Relaxed structures from a DFT study of Cu(CH3C(O)CHC(CH2)O) adsorbed on Al/Cu-terminated θ-CuAl2(101)

They can include metastable forms and reference structures, such as a clean host or a free molecule. Learned potentials proposed many of the starting structures, and made any amorphous part.

A slab (Al48C5Cu25H6O2), relaxed in rev-vdW-DF2 with the first 30 atoms held:
86
Lattice="12.0884 0 0 -3.0221 11.6434 0 0 0 25" pbc="T T F"
Al 3.979 2.763 6
Al 10.023 2.763 6
Al 0.957 6.644 6
Al 7.001 6.644 6
Al -2.065 10.525 6
Al 3.979 10.525 6
Cu 0 1.254 6.348
Cu 6.044 1.254 6.348
Cu 3.022 5.135 6.348
Cu 9.066 5.135 6.348
Cu 0 9.016 6.348
Cu 6.044 9.016 6.348
Al 0.957 3.626 6.696
Al 7.001 3.626 6.696
Al 3.979 7.507 6.696
Al 10.023 7.507 6.696
Al 0.957 11.388 6.696
Al 7.001 11.388 6.696
Al 2.065 1.235 7.896
Al 8.11 1.235 7.896
Al -0.957 5.116 7.896
Al 5.088 5.116 7.896
Al 2.065 8.997 7.896
Al 8.11 8.997 7.896
Cu 3.022 3.607 8.244
Cu 9.066 3.607 8.244
Cu 0 7.488 8.244
Cu 6.044 7.488 8.244
Cu 3.022 11.369 8.244
Cu 9.066 11.369 8.244
Al 5.026 2.062 8.611
Al 11.131 2.092 8.615
Al 2.039 5.967 8.59
Al 8.097 5.967 8.587
Al -0.982 9.843 8.581
Al 5.066 9.841 8.588
Al 6.986 3.571 9.731
Al 0.966 11.333 9.72
Al 6.998 11.331 9.743
Al 0.993 3.574 9.797
Al 3.992 7.434 9.768
Al 10.042 7.452 9.758
Cu 9.003 2.037 10.113
Cu -0.014 5.905 10.149
Cu 6.054 5.943 10.142
Cu 3.009 9.803 10.128
Cu 9.041 9.812 10.147
Al 4.084 4.407 10.32
Cu 3.038 2.104 10.378
Al 0.943 0.54 10.537
Al 10.006 4.41 10.473
Al 0.992 8.23 10.483
Al 6.997 8.266 10.504
Al 6.872 0.554 10.593
Al 11.001 2.032 11.595
Al -1.007 9.67 11.613
Al 5.028 9.768 11.633
Al 1.946 5.902 11.741
Al 8.051 5.879 11.673
Cu 3.012 0.278 11.942
Cu 9.043 0.428 12.009
Cu -0.021 4.29 12.03
Cu 6.059 4.315 12.036
Cu 3.056 8.181 12.019
Cu 9.063 8.183 12.034
Al 5.05 1.91 12.215
Al 7.813 2.628 12.287
Al 1.683 10.233 12.32
Al 7.669 10.283 12.322
Al -1.354 6.412 12.354
Al 4.681 6.391 12.357
Cu 3.529 4.159 12.576
Al 1.317 2.432 12.876
O 2.725 2.924 14.006
O 0.658 1.244 14.113
C 4.869 2.019 14.429
C 3.462 1.915 14.529
H 5.284 3.024 14.552
C 1.43 0.541 14.905
H 5.449 1.229 14.916
H -2.61 10.314 14.891
C 2.793 0.774 15.036
H 3.387 0.064 15.61
C -2.269 11.065 15.626
H 8.918 11.443 16.131
H -1.609 10.579 16.354

A slab (Al48C5Cu25H6O2), relaxed in rev-vdW-DF2 with the first 30 atoms held:
86
Lattice="12.0884 0 0 -3.0221 11.6434 0 0 0 25" pbc="T T F"
Al 3.979 2.763 6
Al 10.023 2.763 6
Al 0.957 6.644 6
Al 7.001 6.644 6
Al -2.065 10.525 6
Al 3.979 10.525 6
Cu 0 1.254 6.348
Cu 6.044 1.254 6.348
Cu 3.022 5.135 6.348
Cu 9.066 5.135 6.348
Cu 0 9.016 6.348
Cu 6.044 9.016 6.348
Al 0.957 3.626 6.696
Al 7.001 3.626 6.696
Al 3.979 7.507 6.696
Al 10.023 7.507 6.696
Al 0.957 11.388 6.696
Al 7.001 11.388 6.696
Al 2.065 1.235 7.896
Al 8.11 1.235 7.896
Al -0.957 5.116 7.896
Al 5.088 5.116 7.896
Al 2.065 8.997 7.896
Al 8.11 8.997 7.896
Cu 3.022 3.607 8.244
Cu 9.066 3.607 8.244
Cu 0 7.488 8.244
Cu 6.044 7.488 8.244
Cu 3.022 11.369 8.244
Cu 9.066 11.369 8.244
Al 5.045 2.069 8.592
Al 11.1 2.082 8.59
Al 2.035 5.96 8.615
Al 8.073 5.964 8.594
Al 5.074 9.844 8.589
Al -0.962 9.855 8.592
Al 7.012 3.554 9.694
Al 0.927 3.558 9.771
Al 4.005 7.452 9.784
Al 10.026 7.451 9.752
Al 0.972 11.344 9.776
Al 7.01 11.339 9.755
Cu 9.032 2.048 10.146
Cu 3.016 9.779 10.146
Cu 9.065 9.824 10.138
Cu 2.985 2.082 10.195
Cu -0.058 5.918 10.173
Al 4.005 4.536 10.305
Cu 6.061 5.96 10.255
Al 7.049 0.441 10.494
Al 0.968 0.492 10.48
Al 1.002 8.245 10.519
Al 7.025 8.278 10.482
Al 9.849 4.449 10.553
Al -0.96 9.759 11.638
Al 5.061 1.826 11.656
Al 10.983 1.998 11.653
Al 1.999 5.875 11.68
Al 5.032 9.714 11.716
Cu 6.002 4.105 11.877
Cu 9.068 0.392 12.038
Cu -0.076 4.305 12.033
Cu 9.135 8.256 12.01
Cu 3.015 0.413 12.066
Al 7.824 6.066 12.07
Cu 3.097 8.143 12.058
Al 7.712 10.294 12.331
Al 1.376 2.328 12.445
Al 7.726 2.473 12.36
Cu 3.39 3.675 12.431
Al -1.474 6.374 12.373
Al 1.714 10.286 12.352
Al 4.873 6.512 12.62
O 6.567 6.552 13.464
O 4.293 5.183 13.774
H 8.487 7.693 14.823
C 6.766 6.441 14.852
C 4.724 4.997 15.052
H 3.832 3.079 15.343
C 7.819 7.068 15.413
C 5.828 5.602 15.561
C 3.855 4.069 15.833
H 2.817 4.439 15.852
H 8.01 6.958 16.478
H 6.049 5.435 16.615
H 4.215 3.944 16.861

A slab (Al48C5Cu25H6O2), relaxed in rev-vdW-DF2 with the first 30 atoms held:
86
Lattice="12.0884 0 0 -3.0221 11.6434 0 0 0 25" pbc="T T F"
Al 3.979 2.763 6
Al 10.023 2.763 6
Al 0.957 6.644 6
Al 7.001 6.644 6
Al -2.065 10.525 6
Al 3.979 10.525 6
Cu 0 1.254 6.348
Cu 6.044 1.254 6.348
Cu 3.022 5.135 6.348
Cu 9.066 5.135 6.348
Cu 0 9.016 6.348
Cu 6.044 9.016 6.348
Al 0.957 3.626 6.696
Al 7.001 3.626 6.696
Al 3.979 7.507 6.696
Al 10.023 7.507 6.696
Al 0.957 11.388 6.696
Al 7.001 11.388 6.696
Al 2.065 1.235 7.896
Al 8.11 1.235 7.896
Al -0.957 5.116 7.896
Al 5.088 5.116 7.896
Al 2.065 8.997 7.896
Al 8.11 8.997 7.896
Cu 3.022 3.607 8.244
Cu 9.066 3.607 8.244
Cu 0 7.488 8.244
Cu 6.044 7.488 8.244
Cu 3.022 11.369 8.244
Cu 9.066 11.369 8.244
Al 5.088 2.096 8.64
Al 11.08 2.103 8.588
Al 2.027 5.942 8.589
Al 8.11 5.991 8.599
Al -0.956 9.844 8.588
Al 5.071 9.836 8.611
Al 3.966 7.445 9.737
Al 7.042 11.335 9.689
Al 0.964 3.551 9.794
Al 7.043 3.624 9.751
Al 10.04 7.479 9.794
Al 0.956 11.332 9.783
Cu 6.026 5.969 10.129
Cu 2.988 9.792 10.132
Cu 9.086 9.839 10.146
Cu 3.003 2.055 10.181
Cu -0.046 5.883 10.162
Al 0.929 0.668 10.278
Cu 9.081 2.05 10.276
Al 6.862 0.54 10.481
Al 3.954 4.422 10.474
Al 0.978 8.204 10.499
Al 7.048 8.317 10.504
Al 10.019 4.324 10.587
Al -0.926 9.682 11.622
Al 1.99 5.856 11.671
Al 8.039 5.934 11.659
Al 4.959 9.622 11.654
Cu 8.912 0.202 11.794
Al 4.943 2.06 11.756
Cu 5.988 4.373 11.973
Cu 2.986 8.155 12.045
Cu 3.004 0.384 12.075
Cu 0.004 4.234 12.063
Cu 9.057 8.296 12.08
Al 10.92 1.87 12.207
Al 7.609 2.583 12.288
Al -1.391 6.41 12.339
Al 4.687 6.451 12.339
Al 1.693 10.278 12.339
Al 1.528 2.331 12.44
Cu -2.545 11.403 12.388
Al 7.436 10.202 12.875
O 10.303 1.44 13.905
C 8.33 2.694 14.236
H 8.927 3.617 14.161
C 9.132 1.518 14.484
O 6.963 10.22 14.609
H 7.459 2.817 14.889
C 8.628 0.446 15.276
C 6.038 10.772 15.353
H 4.883 9.025 15.752
H 7.764 0.694 15.893
C 5.391 9.824 16.319
H 6.168 9.337 16.926
H 4.666 10.318 16.975

A slab (Al48C5Cu25H6O2), relaxed in rev-vdW-DF2 with the first 30 atoms held:
86
Lattice="12.0884 0 0 -3.0221 11.6434 0 0 0 25" pbc="T T F"
Al 3.979 2.763 6
Al 10.023 2.763 6
Al 0.957 6.644 6
Al 7.001 6.644 6
Al -2.065 10.525 6
Al 3.979 10.525 6
Cu 0 1.254 6.348
Cu 6.044 1.254 6.348
Cu 3.022 5.135 6.348
Cu 9.066 5.135 6.348
Cu 0 9.016 6.348
Cu 6.044 9.016 6.348
Al 0.957 3.626 6.696
Al 7.001 3.626 6.696
Al 3.979 7.507 6.696
Al 10.023 7.507 6.696
Al 0.957 11.388 6.696
Al 7.001 11.388 6.696
Al 2.065 1.235 7.896
Al 8.11 1.235 7.896
Al -0.957 5.116 7.896
Al 5.088 5.116 7.896
Al 2.065 8.997 7.896
Al 8.11 8.997 7.896
Cu 3.022 3.607 8.244
Cu 9.066 3.607 8.244
Cu 0 7.488 8.244
Cu 6.044 7.488 8.244
Cu 3.022 11.369 8.244
Cu 9.066 11.369 8.244
Al 5.057 2.075 8.584
Al 11.107 2.076 8.585
Al 2.057 5.967 8.593
Al 8.057 5.956 8.604
Al -0.972 9.853 8.587
Al 5.053 9.861 8.595
Al 7.023 3.54 9.688
Al 0.978 3.558 9.744
Al 3.962 7.478 9.753
Al 10.014 7.461 9.758
Al 0.974 11.332 9.756
Al 7.015 11.312 9.778
Cu 9.036 1.999 10.123
Cu -0.04 5.928 10.119
Cu 3.077 2.062 10.222
Cu 3.01 9.811 10.173
Cu 9.074 9.824 10.162
Cu 5.973 6.015 10.266
Al 7.053 8.366 10.293
Al 0.963 0.505 10.492
Al 10.034 4.344 10.501
Al 0.958 8.279 10.485
Al 6.857 0.558 10.599
Al 4.046 4.358 10.555
Al 1.984 5.874 11.559
Al 8.131 5.924 11.571
Al 11.056 1.986 11.654
Al -1.007 9.746 11.672
Al 4.981 9.746 11.728
Cu 6.23 4.277 11.89
Cu 3.008 0.391 12.022
Cu 9.074 0.388 12.022
Cu 0 4.306 12.008
Cu 3.012 8.143 12.039
Cu 9.098 8.2 12.084
Al 4.947 2.073 12.267
Al 1.612 2.513 12.305
Al 7.8 2.507 12.314
Al -1.299 6.434 12.326
Al 7.667 10.228 12.391
Al 1.68 10.292 12.356
Cu 6.579 7.888 12.538
Al 4.369 6.273 12.871
O 3.874 4.822 13.885
O 5.665 6.805 14.111
C 4.56 2.617 14.381
C 4.79 4.026 14.406
H 3.511 2.323 14.485
H 8.253 6.884 14.819
C 6.006 4.59 14.919
C 6.348 5.923 14.854
H 5.246 2.012 14.985
H 6.669 3.926 15.473
C 7.535 6.485 15.557
H 8.036 5.732 16.177
H 7.225 7.334 16.187

A slab (Al48C5Cu25H6O2), relaxed in rev-vdW-DF2 with the first 30 atoms held:
86
Lattice="12.0884 0 0 -3.0221 11.6434 0 0 0 25" pbc="T T F"
Al 3.979 2.763 6
Al 10.023 2.763 6
Al 0.957 6.644 6
Al 7.001 6.644 6
Al -2.065 10.525 6
Al 3.979 10.525 6
Cu 0 1.254 6.348
Cu 6.044 1.254 6.348
Cu 3.022 5.135 6.348
Cu 9.066 5.135 6.348
Cu 0 9.016 6.348
Cu 6.044 9.016 6.348
Al 0.957 3.626 6.696
Al 7.001 3.626 6.696
Al 3.979 7.507 6.696
Al 10.023 7.507 6.696
Al 0.957 11.388 6.696
Al 7.001 11.388 6.696
Al 2.065 1.235 7.896
Al 8.11 1.235 7.896
Al -0.957 5.116 7.896
Al 5.088 5.116 7.896
Al 2.065 8.997 7.896
Al 8.11 8.997 7.896
Cu 3.022 3.607 8.244
Cu 9.066 3.607 8.244
Cu 0 7.488 8.244
Cu 6.044 7.488 8.244
Cu 3.022 11.369 8.244
Cu 9.066 11.369 8.244
Al 5.069 2.09 8.589
Al 11.081 2.093 8.569
Al 2.047 5.965 8.575
Al 8.098 5.965 8.581
Al -0.986 9.843 8.611
Al 5.113 9.865 8.619
Al 0.967 3.572 9.743
Al 3.984 7.442 9.736
Al 10.04 7.453 9.748
Al 7.03 3.568 9.761
Al 0.957 11.336 9.772
Al 7.05 11.341 9.862
Cu 3.006 2.047 10.141
Cu -0.012 5.911 10.131
Cu 6.041 5.927 10.142
Cu 2.987 9.798 10.117
Cu 9.098 2.041 10.233
Cu 9.07 9.864 10.236
Al 0.848 0.717 10.319
Al 6.916 0.541 10.46
Al 10.074 4.325 10.54
Al 3.977 4.397 10.493
Al 0.952 8.248 10.51
Al 7.049 8.248 10.493
Al 5.014 9.708 11.534
Al 8.082 5.836 11.64
Al 2.031 5.891 11.646
Al 4.988 2.039 11.68
Al -0.979 9.723 11.706
Cu 8.894 0.332 11.973
Cu 0.066 4.322 12.028
Cu 6.039 4.331 12.028
Cu 9.105 8.134 11.989
Cu 3.031 8.177 12.011
Cu 3.064 0.414 12.067
Al 10.932 2.095 12.175
Al 1.678 2.496 12.324
Al 7.629 2.515 12.323
Al -1.331 6.39 12.335
Al 4.707 6.438 12.335
Al 1.688 10.257 12.342
Cu 0.657 0.089 12.554
Al 7.474 9.794 12.804
O 8.306 11.098 13.863
O 6.435 9.249 14.224
C 10.807 1.716 14.321
C 10.472 0.332 14.433
H -0.226 1.931 14.539
H 10.124 2.406 14.831
C 5.886 10.134 15.017
C 6.273 11.475 15.039
H 3.934 9.311 15.169
H 8.702 0.532 15.626
C 4.749 9.629 15.843
H 5.065 8.735 16.4
H 4.371 10.385 16.54
